Computed values

At the r²SCAN level, the (110) surface of MgPt3 [Pm-3m] shows a work function of 4.73 eV.